Compound	Symmetry	Method	Volume [Å³ per atom]
strontium nickel phosphide Sr₃NiP₂	Pnma, No. 62	r²SCAN+rVV10	25